- single-layer WS2 with an amorphous HfO2 overlayer, O atom (bonded to 3 Hf at 2.04 to 2.23 Å; 4.4 Å from the defect's centre; 6.6 Å into the amorphous HfO2 from the interface) at an O vacancy (charge +2; 5.2 Å into the amorphous HfO2 from the interface) in a stack: PBEsol ΔSCF on HSE06+D3(BJ) geometries (remark: atoms' shifts narrowly missed their lab check; one small model of the interface; includes a wider rearrangement of the stack) O 1s XPS peak shift toward higher binding energy from the average position inside the amorphous HfO2 before the defect is introduced 0.25 eV, O 1s ΔBE (initial-state part, ref. mean BE inside a-HfO2 without the defect) 0.29 eV, final-state shift ΔEFS(O 1s) vs. the mean line inside a-HfO2 without the defect -0.04 eV
- rhombohedral LaAlO3 in R-3c, vacancy of Al next to a vacancy of O, charge -3, atom: O with 1 Al at 1.81 Å and 4 La at 2.40 to 2.70 Å, 2.0 Å from the defect: PBEsol ΔSCF on r2SCAN geometries (remark: such values missed their lab check) O 1s core-electron binding energy shift (ΔCEBE) relative to the pristine lattice -1.15 eV
- rutile GeO2, Sb–vacancy defect pair (Sb(Ge)–V(O)), charge +1, atom: O with 2 Ge at 1.86 Å and 1 Sb at 2.03 Å, 2.0 Å from the defect: PBEsol ΔSCF on r2SCAN geometries (remark: such values missed their lab check) O 1s core-electron binding energy shift (ΔCEBE) relative to the pristine lattice 0.23 eV
- amorphous In-Ga-O with In:Ga = 1:5, O atom (of a hydroxyl; neighbours Ga at 1.93 Å (which has 4 O), In at 2.16 Å (6 O); H at 0.979 Å; 0.98 Å from the defect) at interstitial H (charge -1; as a hydroxyl; nearest metals In at 2.5 Å, Ga at 2.6 Å, Ga at 2.6 Å, In at 3.0 Å and Ga at 3.2 Å): LAK ΔSCF on r2SCAN geometries (remark: a learned potential made the glass; metals trap two of the electrons, and in HSE06 such forms are almost never as stable as charge +1; without the cell's charged background, about 0.2 eV higher per unit of positive charge) O 1s BE shift vs. mean O BE of the defect-free film 1.02 eV